Simulation summary

Task: estimate the rev-vdW-DF2 result for substitutional Br on the Si site 2.3 Å below the Mo/Si-terminated (110) surface of tetragonal MoSi2 (remark: this method missed its lab check on pure metals).
Answer: E_f(Br_Si) vs. HBr(g) − 0.5 H2(g) and solid Si 3.53 eV and seg. energy (ref. like site at depth 4.5 Å, negative favors this site) -0.29 eV

Task: estimate the DFT-LDA result for tetragonal (P42/nmc) ZrO2 co-doped with 3.12 at.% Lu and 3.12 at.% Nb (cation basis) (fully relaxed, single Zr30LuNbO64 SQS) (remark: not checked against measurements).
Answer: ε_∞ (mean) 5.61

Task: estimate the LC-ωPBE-D3(BJ)/SMD//B3LYP-D4 result for Si-Si bond cleavage in SiH(OSiH3)(SiH3)-SiH3 (a cluster model of the native oxide on silicon) by OH⁻ in aqueous solution (3 additional explicit water molecules, 1 M etchant, associative mechanism) (remark: this method missed its lab check; rough, as its top isn't a saddle).
Answer: ΔG‡ at 25 °C (maximum rise in G from the reactants or any prior minimum) 38.1 kJ mol⁻¹ and log10 of the per-bond transition state theory rate in s⁻¹ at 25 °C in 1 M etchant 6.1

Q: What does r2SCAN with HSE06 band edges give for Se on O's site in monoclinic ZrO2 (P21/c) (on the 4e site with 3 Zr + 1 O neighbours at a mean 2.21 Å, in the growth that favours it most, with chemical potentials relative to the elements of -1.51 eV for Se and -4.76 eV for O) (remark: not checked against measurements)?
A: The defect formation energy at mid-gap is 3.06 eV.

Q: What does LAK on r2SCAN geometries give for a Ga atom (bonded to 5 O; to 4 O without the defect; 3.70 Å from the defect) at an O vacancy holding one H (charge -1; as H on metal; the missing O was bonded to 3 Ga; nearest metals Ga at 1.3 Å, Ga at 1.8 Å, Ga at 2.5 Å, Ga at 3.0 Å and Ga at 3.1 Å) in amorphous Ga2O3 (remark: such values missed their lab check; a learned potential made the glass; metals trap two of the electrons, and in HSE06 such forms are almost never as stable as charge +1; the sign means little, as η is near 1)?
A: The ⁷¹Ga QCC (C_Q) is -11.5 MHz.

Q: What does DFT (r2SCAN) give for w-GaN with 12.5% O on the anion sublattice and 4.17% compensating vacancies on the cation sublattice (fully relaxed Ga46N42O6 supercell) (remark: the same calculation in r2SCAN+rVV10 missed its lab check)?
A: The ε∞ (E ⊥ c) is 5.09 and the ε∞ (E ∥ c) is 5.25.

Q: What does DFT (PBEsol) give for the band of the scissor of CH2 bonded to C and S (one mode per cell) at the reacting site after the step EtSH → SEt* + H* (EtSH dissociates at a bond to H) on clean Ru(0001) (cell area 1.0 nm²) (remark: such values missed their lab check in r2SCAN+rVV10; the product may have lower forms)?
A: The harm. freq. is 1375 cm⁻¹.

Q: What does HISS give for a V_O + NH complex near the a-HfO2/a-In2O3 interface (1.3 Å into the a-In2O3 from interface 1) (remark: one site in one model; a nearby site is lower; a lower state of another sort isn't counted; a lower structure may be missing; the passivant doesn't stay bonded at the defect; includes a wider rearrangement of the stack; not checked against measurements)?
A: The NH binding energy referenced to the free radical (E_F at the valence band edge E_V of amorphous In2O3, positive if favorable) is 6.36 eV and the energy gained on binding a free NH radical with the Fermi energy at midgap in amorphous In2O3 is 3.40 eV.

Task: estimate the r2SCAN + T-matrix and Boltzmann transport result for Ca_C in 4H-silicon carbide (P6_3mc) (4H polytype, hexagonal (h) C site, charge -1, 1 unpaired electron, Ca relaxed off the site, no free-carrier scattering, 1e20 defects/cm³, averaged over directions) (remark: this method missed its lab check on dopants that give free carriers; leaves out scattering by the defect's spin or reorientation; rough, as an atom is too loosely held to be harmonic; its structure depends on the supercell's size).
Answer: LTC at 300 K with the defect modelled solely by its mass difference ΔM 298 W/(m K)

Q: What does r2SCAN+rVV10 give for a neutral Sb atom on Si's site in hydrogen-covered Si(001) (2×1 reconstruction, lateral strain −1.5%) (2.29 nm² supercell) (remark: its k-points omit Γ, so the gap may be too wide)?
A: The theoretical gap of the thin slab with its surface states (with Sb in the second atomic layer) is 0.05 eV and the theoretical gap of the thin slab with its surface states (with Sb in the top atomic layer, without that site's H) is 1.29 eV.

Task: estimate the r2SCAN-D4/SMD//B3LYP-D4 with no outer waters and a literature proton hydration energy result for the deprotonation of [Zn(C2O4)(H2O)4] in water to give [Zn(C2O4)(OH)(H2O)2]⁻, H2O and H⁺ (ligand, in any protonation state: oxalate) (remark: the same calculation in ωB97M-V/SMD missed its lab check; the method's mean absolute error on like measurements is 4.0 log units).
Answer: ionisation constant pKa at 25 °C 9.6

Task: estimate the r2SCAN on r2SCAN+rVV10 geometries result for a C atom (in C2H5Zn; bonded to 2 H, C and Zn) of the adsorbed product of the step ZnEt2 → ZnEt* + Et* on clean Mo(110) (surface coverage 0.89 nm⁻²) (remark: the product may have lower forms).
Answer: atoms-in-molecules (AIM) charge on C in the ground state -0.30 e

Q: What does ωB97M-V//r2SCAN+rVV10 give for 2,2,6,6-tetramethyl-3,5-heptanedione (enol) adsorbed on amorphous Si3N4 with 4.3 NH2 and 4.3 NH per nm² (2.33 nm² cell) (remark: not checked against measurements; one patch of a glass that a learned potential made; the slab has a lower form)?
A: The molecular adsorption energy, E(surface + molecule) − E(surface) − E(molecule) is -0.98 eV.

Task: estimate the DD-r2SCAN result for B_i in monoclinic hafnia (P2_1/c) (total magnetic moment 1 μB for q = 0 and 0 μB for q = -1) (remark: one charge is never the lowest (negative U)).
Answer: configuration-coordinate difference ΔQ between the q = 0 and q = -1 equilibrium geometries 6.06 amu^½ Å and largest shift in atomic position between the relaxed 0 and -1 charge states 0.72 Å

Q: What does optB86b-vdW on r2SCAN geometries give for Cu dissolved in ZrC (zirconium monocarbide) (Fm-3m) (chemical-potential range limited by precipitation of the pure elements or by vacancies forming spontaneously, without other compounds as competing phases) (remark: not checked against measurements)?
A: The activation energy for interstitial diffusion at equilibrium under Zr-rich conditions, referenced to the most stable site is 4.56 eV and the activation energy for interstitial diffusion at equilibrium under C-rich conditions, referenced to the most stable site is 3.37 eV.

Q: What does r2SCAN+rVV10 give for the reaction Si-N + NH3 → Si-NH2 + H-N of one molecule with one Si-N bond in silicon-rich amorphous SiN:H containing 13 at.% hydrogen (modeled as Si52N56H16) (at one 1.83 Å bond picked for a low product, with the attacked Si bonded to 3 N and 1 Si, and the leaving N to 3 Si at angles of 114° and 125° to the bond) (remark: this method missed its lab check on reaction energies; the glass is a bond-switching model)?
A: The reaction Gibbs energy at 25 °C and 1 bar partial pressure of each gas is -0.27 eV, the reaction Gibbs energy at 400 °C and 1 bar partial pressure of each gas is 0.35 eV and the reaction Gibbs energy at 900 °C and 1 bar partial pressure of each gas is 1.13 eV.